Calculated properties

With PBE+D3(BJ), we obtain for the (11-20) face of Ba2OS (space group R-3m) (8.3 Å slab) a surface energy of 0.73 J m⁻².
Calculations on the (0001) face of 4H-elemental silver (11.8 Å slab) with PBE+rVV10L yield a surface energy of 1.00 J m⁻². Measurements on Ag (Fm-3m) find a mean surface energy of 1.14 J/m² (crystal-vapor).